Calculated properties

1. CuInMg2Te4 in I-42m, neutral Cu-site vacancy, μ_Cu at the Cu-rich limit: r2SCAN formation energy 0.66 eV
2. Ba2O3Pd in Immm, neutral Ba-site vacancy, μ_Ba at the Ba-rich limit: r2SCAN+rVV10 formation energy 6.83 eV